Simulation summary

Formula  Functional  Minimum adsorbate–surface I–Al distance [Å]  Length of the C–H bond in the adsorbed state [Å]  Length of the C–I bond in the adsorbed state [Å]
CH3I on the (001) face of Al/Cu-terminated η2-CuAl in the b < c < a setting  rev-vdW-DF2  2.90  1.09  2.19